First-principles data

DFT-r2SCAN predicts that N on O's site in alpha-Al2O3 (R-3c) (charge +3, atom: Al with 5 O at 1.77 to 2.02 Å and 1 N at 2.09 Å, 2.1 Å from the defect) has a Bader charge of Al (ground state) of 2.49 e and a change in the Bader charge of Al (from the perfect crystal) of -0.02 e.